First-principles data

At the LAK on r2SCAN geometries level, an O atom (bonded to 2 In and 1 Ga at 1.85 to 2.16 Å) in a-InGaZnO4 (low density, 4.75 g/cc) (defect-free, quenched sample 4) (remark: such values missed their lab check; a learned potential made the glass) shows a C_Q(¹⁷O) of 4.18 MHz.